DFT-PBEsol run on MnBa2N3 (space group P-1) finished: max. atomic spin moment m_s = 0.502 Bohr magnetons
rev-vdW-DF2 run on Zr2HfSe6 (space group P-31c) finished: average volume per atom = 25 Å³ per atom